| crystal | symmetry | case | functional | result |
|---|---|---|---|---|
| SnCdSeTe | P4/mmm | on the lattice of SnGeSeTe | LAK | computed E_gap 0.0 eV |
| MnFeP2Se6 | - | nanosheet | DFT-PBEsol | largest on-site spin moment 4.003 μB |